First-principles data

KPb4V3O12 (P63, No. 173), temperature: 300 by Boltzmann equation in r²SCAN+U -> mean fractional phonon linewidth ⟨Γ/ω⟩ at T = 300 K from r²SCAN+U 15.5 %
Zn2SiS2 (R3m, No. 160), temperature: 600 by r2SCAN meta-GGA -> lattice contribution to the thermal conductivity at 600 K, maximized over direction (Boltzmann equation, r2SCAN functional) 9.92 W/m·K, isotopically pure average lattice thermal conductivity at 600 K (r2SCAN, BTE) 9.40 W/m·K, four-phonon scattering fraction for heat-carrying modes at 600 K from the Boltzmann transport equation with r2SCAN 20.3 %, phonon MFP at 50% of cumulative κ_L at 600 K from the Boltzmann transport equation with r2SCAN 109.6 nm, κ_ph,a (600 K, r2SCAN BTE) 9.92 W/m·K, b-axis lattice thermal conductivity at 600 K from the Boltzmann transport equation with r2SCAN 9.92 W/m·K